PBEsol run on rocksalt HRb (110), 12.6 Å thick film finished: z_max − z_min of the slab's atomic positions = 10.36 angstrom, shortest interatomic distance = 2.826 angstrom
PBE run on rocksalt BrNa (001), 6.0 Å thick film finished: z_max − z_min of the slab's atomic positions = 3.177 angstrom
r2SCAN run on antifluorite Li2S (space group Fm-3m), (110) surface, 4.0 Å film finished: z_max − z_min of the slab's atomic positions = 1.777 angstrom
PBEsol run on Au2S3 (space group Fdd2), (010) surface, 7.1 Å film finished: z_max − z_min of the slab's atomic positions = 6.627 angstrom
LDA run on CuH2 (100) (space group P42/mnm), 10.4 Å thick film finished: z_max − z_min of the slab's atomic positions = 10.25 angstrom, shortest interatomic distance = 1.621 angstrom
r2SCAN run on tetragonal H2Mg (001), 4.5 Å thick film finished: z_max − z_min of the slab's atomic positions = 3.170 angstrom, shortest interatomic distance = 1.822 angstrom
PBEsol run on HLi (110) (space group Fm-3m), 9.8 Å thick film (remark: doubtful) finished: z_max − z_min of the slab's atomic positions = 8.369 angstrom, shortest interatomic distance = 1.880 angstrom
PBE run on Li2NbO6Ta (11-20) (space group R-3), 5.2 Å thick film finished: z_max − z_min of the slab's atomic positions = 4.777 angstrom
PBEsol run on MoSi2-type AlAu2 (001), 17.5 Å thick film (remark: doubtful) finished: z_max − z_min of the slab's atomic positions = 16.04 angstrom
PBE run on HINi (11-20) (space group P63/mmc), 4.4 Å thick film finished: z_max − z_min of the slab's atomic positions = 3.107 angstrom, shortest interatomic distance = 1.678 angstrom
PBE run on Cu (111), 6.3 Å thick film finished: z_max − z_min of the slab's atomic positions = 4.151 angstrom
LDA run on alpha-quartz GeO2 (0001) (space group P3121), 9.4 Å thick film finished: z_max − z_min of the slab's atomic positions = 7.297 angstrom